La2Au4CdGe in #166, +2.4% (10-10) biaxial strain / DFT-PBEsol / lattice parameter along the a axis 4.711 Å / cell length c 27.45 Å / D_calc 11.51 g/cm3 / average distance from each atom to its closest neighbor 2.876 Å / smallest first-neighbour distance of gold 2.808 Å / maximum first-shell bond length around gold 3.692 Å
HfMoC in #62 / DFT-PBE / lattice parameter along the a axis 11.01 Å / b-axis length 3.156 Å / cell length c 4.952 Å / D_calc 11.06 g/cm3 / average distance from each atom to its closest neighbor 2.168 Å